Calculated properties

ZnNd2BaO5 (I4/mcm) by r²SCAN → static relative permittivity 24.3; vs expt.: static permittivity 22.6 (ceramic, at 8.9 GHz)
RuTaSb (F-43m) by r²SCAN → static relative permittivity 29.7